Simulation summary

| Formula | Case | Theory | Remark | Mean ICOHP per O–Pd bond, added O with 3 Pd neighbours [eV] | Mean O-Pd bond order (ICOBI) for added O bonded to 3 Pd |
|---|---|---|---|---|---|
| O adsorbed on clean Pd(111), coverage 5.1 nm⁻² | 0.79 nm² cell | r2SCAN+rVV10 | a rebuilt layer, which a real surface needn't reach; from a provisional projection; its electronic state is in doubt; r2SCAN+rVV10's magnetism here may be an artefact | -3.22 | 0.44 |